First-principles data

r2SCAN+rVV10, Reuss's bound at 300 K run on CuAu-ordered Ga2SbAs [P-4m2] finished: Reuss bulk modulus at 300 K by r2SCAN = 62.0 GPa